With PBE0-D3(BJ), we obtain for the gas-phase reaction Al(CH3)ClI → Al(CH3)I + Cl (remark: not checked against measurements) a reaction enthalpy Δ_rH at T = 298 K of 477.0 kJ mol⁻¹ and a reaction entropy change, ΔS_r, at 298 K and 1 bar of 123 J/(mol K). Calculations on the reaction CFBr2I(g) + e⁻ → CFBr2(g) + I⁻(g) with B2GP-PLYP-D3(BJ)//ωB97X-D3(BJ) (remark: not checked against measurements) yield a reaction threshold energy from thermochemistry at 0 K of -1.07 eV. With DD-RSH-CAM, we obtain for Mo on the Ge site (MoGe) in α-quartz GeO2 a d_min(Mo–O), q = +2 of 1.73 Å, a Mo off-site displacement, q = +2 of 0.01 Å, a d_min(Mo–O), q = +1 of 1.79 Å, a Mo off-site displacement, q = +1 of 0.01 Å, a d_min(Mo–O), q = 0 of 1.87 Å and a Mo off-site displacement, q = 0 of 0.06 Å. Calculations on interstitial Zr in monoclinic ZrO2 (P21/c) (charge +2) with r2SCAN meta-GGA yield a Q_Zr (Bader, single atom at r = 4.3 Å from the defect centre) of 2.67 e. Calculations on Ge2H6 adsorbed on hydroxylated α-Al2O3(0001), with 15.3 bridging OH per nm² (coverage 0.73 per nm², intact) with RPBE-D3//r²SCAN+rVV10 (remark: not checked against measurements) yield a binding energy to the surface (negative if bound) of -0.45 eV. With r²SCAN ΔSCF, we obtain for an O atom (bonded to 1 Ti at 1.80 Å and 2 Al at 1.88 to 1.96 Å; 1.9 Å into the amorphous Al2O3 from the electrode's outer plane) in a stack of amorphous Al2O3 sandwiched between TiN(001) electrodes with 5.2 additional O atoms/nm² (remark: atoms' shifts narrowly missed their lab check; one small model of the interface; the stack has a lower, rebuilt form; the oxide's binding energies are probably too high) an O 1s CEBE (zero at E_F, scale calibrated to one measured line) of 529.97 eV. Calculations on the surface reaction Mo(CH2CHCHCH2)2_ads → Mo(CH2CHCHCH2)(CH2CHCHCH)_ads + H_ads on single-crystal Mo(110) with r²SCAN+rVV10//rev-vdW-DF2 (remark: the same calculation in rev-vdW-DF2 missed its lab check; the barrier may be far too high, as the path may not begin at the reactant's lowest pose) yield a forward barrier E_a,fwd, referenced to the adsorbed reactant of 1.01 eV. Calculations on cyclo[C(CHCH3)CHCH(O)CHCH]* → cyclo[C(CCH3)CHCH(O)CHCH]* + H* on Ru(10-11) with RPBE//rev-vdW-DF2 (remark: not checked against measurements) yield a ΔE_r (each adsorbed species calculated separately) of -0.20 eV. With scalar-relativistic r²SCAN, we obtain for a free pair of neutral nitrogen and cesium atoms (lowest-lying electronic state obtained) a HOMO eigenvalue at an interatomic distance of 0.5 Å of -3.41 eV, a HOMO eigenvalue at an interatomic distance of 0.6 Å of -3.09 eV, a HOMO eigenvalue at an interatomic distance of 0.7 Å of -2.53 eV, a HOMO eigenvalue at an interatomic distance of 0.8 Å of -4.05 eV, a HOMO eigenvalue at an interatomic distance of 0.9 Å of -5.91 eV and a HOMO eigenvalue at an interatomic distance of 1 Å of -5.66 eV. Calculations on a free-standing 0.95 nm diameter [100] nanowire of intermetallic PtAl (P2_13) (24 atoms/cell, cell formula Al12Pt12, 300 K, I ∥ wire axis) with r2SCAN meta-GGA (remark: not checked against measurements; very sensitive to the Fermi level) yield a Sharvin conductance at a Fermi-level offset of -0.2 eV of 3.22 G₀, a Sharvin conductance at a Fermi-level offset of -0.1 eV of 1.50 G₀, a Sharvin conductance at a Fermi-level offset of +0.1 eV of 5.02 G₀ and a Sharvin conductance at a Fermi-level offset of +0.2 eV of 3.10 G₀. Calculations on initially clean m-HfO2(001) after O → 2 Cl exchange at 0.9 O/nm² (rearranged structure) (1.05 nm² surface cell) with r²SCAN+rVV10 yield a no. of broken back bonds (whole cell) of 0.0. Calculations on an O atom (bonded to 3 In at 2.08 to 2.17 Å) (the lower in coupling of 2 such) in amorphous In-Ga-Zn oxide (In:Ga:Zn = 10:1:1) (defect-free, quenched sample 4) with r2SCAN meta-GGA (remark: such values missed their lab check; a learned potential made the glass) yield a ¹⁷O C_Q of 4.32 MHz and a quadrupolar asymmetry of 0.39. Calculations on the gas-phase dissociation ZrCl2(NEt2) → ZrCl2 + NEt2 with PBE0-D3(BJ)//ωB97X-D3(BJ) (remark: not checked against measurements) yield a BDE(0 K) of 4.00 eV. Calculations on gaseous Fe(CO)2(NO) (name: dicarbonyl(nitrosyl)iron) with ωB97M-V//ωB97X-D3(BJ) (remark: a ground state's spin is unsure; spin-contaminated) yield a Fe 3d weight in the excess-electron MO of the relaxed anion of 93 %, a Fe 4s weight in the excess-electron MO of the relaxed anion of 6 % and a r_rms of the extra electron's orbital in the relaxed anion of 0.8 Å. Calculations on the gas-phase dissociative electron attachment e⁻ + COBr2 → CBr2 + O⁻ with CCSD(T)//ωB97X-D3(BJ) (remark: not checked against measurements) yield a reaction threshold energy from thermochemistry at 0 K of 5.78 eV. With r²SCAN-D4//ωB97X-D3(BJ), we obtain for the gas-phase dissociative ionization e⁻ + SnMe2(OH) → SnMe2⁺ + OH + 2 e⁻ (remark: not checked against measurements) a reaction threshold energy from thermochemistry at 0 K of 10.48 eV.